{"formula": "DyAgSi", "sg": "P-62m", "xc": "r2SCAN meta-GGA", "average volume per atom [Å³ per atom]": 20}